Compound  Symmetry  System  Theory  Remark  Result
CaBaGeS4  P2_1/m, No. 11  Br incorporated on the S sublattice (Br(S)) (site 1 of 3), substitution level 1/16  HSE06  -  lattice constant a 6.737 Å; lattice constant b 6.789 Å; lattice constant c 8.483 Å; mean distance from the doped site to its nearest neighbour 2.968 Å; change in volume per atom 1.716 %
In3Cu2  P-3m1, No. 164  Sn incorporated on the In sublattice (Sn(In)) (11-fold site), substitution level 1/18  r²SCAN  -  lattice constant a 4.493 Å; lattice constant c 5.543 Å; mean distance from the doped site to its 11 nearest neighbours 3.008 Å; change in volume per atom 0.652 %
ReSTe  F-43m, No. 216  Cu incorporated on the Re sublattice (Cu(Re)), substitution level 1/16  r²SCAN  -  lattice constant a 10.18 Å; mean distance from the doped site to its 3 nearest neighbours 2.384 Å; change in volume per atom 1.242 %
L21 GaCo2Fe  -  Ir incorporated on the Ga sublattice (Ir(Ga)), substitution level 1/8  r²SCAN  -  lattice constant a 5.705 Å; mean distance from the doped site to its 8 nearest neighbours 2.465 Å; change in volume per atom 1.798 %
In2Al2NP3  Amm2  -  r²SCAN  -  lattice constant a 3.891 Å; lattice constant b 7.630 Å; lattice constant c 10.78 Å; density 4.055 g/cm³; mean distance to the nearest neighbour 2.220 Å; mean distance from P to its 4 nearest neighbours 2.434 Å
AuNb4  C2/m, No. 12  -  r²SCAN  -  lattice constant a 13.59 Å; lattice constant b 4.796 Å; lattice constant c 2.743 Å; density 10.62 g/cm³; mean distance to the nearest neighbour 2.743 Å; β of the conventional cell 96.37 °
MnCr2TeO8  Cmmm  -  r²SCAN  not the ground state  lattice constant a 6.299 Å; lattice constant b 6.452 Å; lattice constant c 5.993 Å; density 5.652 g/cm³; mean distance to the nearest neighbour 1.914 Å; shortest distance between two atoms 1.890 Å
Sn4IrLi  Fmmm, No. 69  Au incorporated on the Li sublattice (Au(Li)), substitution level 1/4  r²SCAN  -  lattice constant a 9.401 Å; lattice constant b 9.405 Å; lattice constant c 11.44 Å; mean distance from the doped site to its 10 nearest neighbours 2.952 Å; change in volume per atom 1.119 %
AlFeMnMo  P4mm, No. 99  vanadium incorporated on the Mn sublattice, substitution level 1/8  r²SCAN  -  lattice constant a 2.944 Å; lattice constant c 5.787 Å; mean distance from the doped site to its 14 nearest neighbours 2.722 Å; change in volume per atom 0.908 %
CrLiRbO4  P31c, No. 159  F incorporated on the O sublattice (F(O)) (5-fold site), with 4.17% fluorine  r²SCAN  -  lattice constant a 5.383 Å; lattice constant c 9.164 Å; mean distance from the doped site to its nearest neighbour 1.822 Å; change in volume per atom 0.415 %
Mo3Nb2Ti  P4/mmm, No. 123  Hf incorporated on the Nb sublattice (Hf(Nb)), substitution level 1/8  r²SCAN  -  lattice constant a 3.207 Å; lattice constant c 9.599 Å; mean distance from the doped site to its 8 nearest neighbours 2.813 Å; change in volume per atom 0.664 %
GaTaOBr4  P1, No. 1  -  rev-vdW-DF2  -  lattice constant a 3.870 Å; lattice constant b 6.894 Å; lattice constant c 7.418 Å; density 5.350 g/cm³; mean distance to the nearest neighbour 2.474 Å; mean distance from Br to its nearest neighbour 2.559 Å
alpha-GaAgO2  R-3m, No. 166  Hg incorporated on the Ag sublattice (Hg(Ag)), with 14.3% mercury  r²SCAN  -  lattice constant a 2.988 Å; lattice constant c 18.84 Å; mean distance from the doped site to its 2 nearest neighbours 2.233 Å; change in volume per atom 1.437 %
WNb2TiC2  Pm, No. 6  N incorporated on the C sublattice (N(C)) (next to 5 Nb and 1 Ti), substitution level 1/8  r²SCAN  -  lattice constant a 4.858 Å; lattice constant b 3.064 Å; lattice constant c 10.67 Å; mean distance from the doped site to its 6 nearest neighbours 2.157 Å; change in volume per atom -0.574 %
SnSSe  P6_3mc, No. 186  -  r2SCAN+D3(BJ)  -  lattice constant a 3.745 Å; lattice constant c 12.14 Å
Ag6Rh2Sc7Mg  I4mm, No. 107  -  r²SCAN  doubtful: the k-mesh, or the interpolation on it, may be too coarse  lattice constant a 4.648 Å; lattice constant c 27.87 Å
Ta6AlGe  Pm-3  As substituting for Ge, 1 in 4  r²SCAN  -  lattice constant a 5.161 Å; mean distance from the doped site to its 12 nearest neighbours 2.887 Å; change in volume per atom -0.069 %
TaHfC2  R-3m, No. 166  Ti incorporated on the Hf sublattice (Ti(Hf)), substitution level 1/7  r²SCAN  -  lattice constant a 3.195 Å; lattice constant c 15.73 Å; mean distance from the doped site to its 6 nearest neighbours 2.254 Å; change in volume per atom -1.117 %
Au2Pd6Zr  C2/m, No. 12  -  r²SCAN  -  lattice constant a 8.888 Å; lattice constant b 4.067 Å; lattice constant c 8.378 Å
TlCO2H  -  (001)-oriented film, slab thickness of about 9 Å  PBEsol  -  lattice constant a 6.839 Å; lattice constant b 7.891 Å; height between the outermost atoms 7.504 Å
AlPdPt2  P4/mbm, No. 127  -  r²SCAN  -  lattice constant a 5.369 Å; lattice constant c 4.106 Å
CoNi3B2  Fmm2  Fe substituting for Co, 16.7% Fe  r²SCAN  -  lattice constant a 4.180 Å; lattice constant b 7.051 Å; lattice constant c 6.983 Å; mean distance from the doped site to its 15 nearest neighbours 2.460 Å; change in volume per atom 0.388 %
SrMg2I6  -  Br substituting for I (next to 2 Mg and 1 Sr) in a sheet, 1 in 18  HSE06  -  lattice constant a 4.323 Å; lattice constant b 22.92 Å; height between the outermost atoms 3.638 Å; mean distance from the doped site to its 3 nearest neighbours 2.860 Å; change in area per atom -0.829 %
TiSnSe4  P-3m1  -  r2SCAN+D3(BJ)  -  lattice constant a 3.698 Å; lattice constant c 24.52 Å